Calculated properties

With LAK, we obtain for bismuth orthoniobate (space group Cmc21, orthorhombic) (remark: doubtful: the result may have an error that comes from the set-up or the analysis) a mean electron mass of 0.97 electron masses.
With HSE, we obtain for CdAu2SiSe4 (space group I-42m, tetragonal) a mean electron mass of 0.06 electron masses.
Calculations on C4Cl3CoO4Si (space group R3, rhombohedral) with vdW-DF-cx (remark: doubtful) yield a mean electron mass of 7.62 electron masses.
With LAK, we obtain for Ba4SbAsBr2 (space group I-4m2, tetragonal) a mean electron mass of 0.39 electron masses.